First-principles data

compound  system  method  result
intermediate IM2 in the Ge-Si bond-breaking reaction of OH⁻(aq) with the SiGe model cluster Ge(SiH$_{3}$)(OH)$_{2}$-SiH$_{3}$  4 further explicit waters, etchant at 1 mol/L, associative path; at this point: with the bond broken and a new group on the center  ωB97M-V/SMD//B3LYP-D4  central Ge atomic charge (IAO) 1.31 e; q$_{IAO}$(leaving Si) -0.29 e
the second transition state in the aqueous cleavage of the Ge-Ge bond of Ge(GeH3)(OH)2-GeH3 (a cluster model of germanium) by HF  1 further explicit water, etchant at 1 mol/L, direct path with no adduct; at this point: H transfer  ωB97M-V/SMD//B3LYP-D4  central Ge atomic charge (IAO) 1.38 e; q$_{IAO}$(leaving Ge) -0.38 e
the second intermediate in the aqueous cleavage of the Ge-Ge bond of GeH(OH)2-GeH3 (a cluster model of germanium) by water (helped by NH3)  3 further explicit waters, etchant at 1 mol/L, associative path; at this point: with the bond broken and a new group on the center  ωB97M-V/SMD//B3LYP-D4  central Ge atomic charge (IAO) 1.49 e; q$_{IAO}$(leaving Ge) -0.38 e
the third transition state in the aqueous oxidation of the Ge-Ge bond of Ge(OH)F2-GeH3 (a cluster model of germanium) by H2O2  3 further explicit waters, etchant at 1 mol/L, multistep oxidation; at this point: Ge-O forms, O-O breaks and 3 H transfers  ωB97M-V/SMD//B3LYP-D4  central Ge atomic charge (IAO) 0.99 e; q$_{IAO}$(leaving Ge) 0.84 e; Wiberg bond index of the forming Ge–O bond 0.27
third transition state in the aqueous cleavage of the Ge-Ge bond of Ge(OH)-Ge at a corner of a ten-atom cage cut from germanium and capped with H, as on a (111) face (a cluster model of germanium) by HF  3 further explicit waters, etchant at 1 mol/L, associative path; at this point: H transfer  ωB97M-V/SMD//B3LYP-D4  central Ge atomic charge (IAO) 0.93 e; q$_{IAO}$(leaving Ge) -0.21 e